{"compound": "HNMe2 adsorbed on fluorinated rutile GeO2(110), with 5.6 terminal F and 5.6 bridging F per nm²", "system": "associative (non-dissociative) adsorption at 0.93 nm⁻²", "method": "r2SCAN+rVV10", "remark": "the gap nearly closes, so it's sensitive to the cell and method", "shortest hydrogen bond (N-H···F, from the adsorbate's H to the acceptor) [Å]": 2.12, "largest change in C-N bond length on adsorption [Å]": -0.019}